Computed values

PBE+D4 predicts that a neutral Cl-on-Br antisite defect (ClBr) in Na₂BrCl in P4/mmm (relative to the pure elements, supercell of 32 atoms) (remark: doubtful: it includes the strain energy of another functional's geometry) has a ΔE_f of -0.37 eV.